LuRhSn (P-62m): theory against experiment

Lattice constant a
- calculated, r²SCAN: 7.539 Å
- measured: 7.529 Å (Fe2P type, X-ray diffraction)

Lattice constant c
- calculated, r²SCAN: 3.661 Å
- measured: 3.646 Å (Fe2P type, X-ray diffraction)